{"formula": "L12 SnPt₃(211) surface", "xc": "r2SCAN+rVV10", "work function [eV]": 4.99}
{"formula": "ruthenium antimonide RuSb", "sg": "Pnma, #62", "case": "(210) face", "xc": "r2SCAN+rVV10", "work function [eV]": 4.82}